Co2Ba4P3Cl3 in C2/m
functional: SevenNet-l3i5 (machine-learned potential)
V/N: 29 Å³ per atom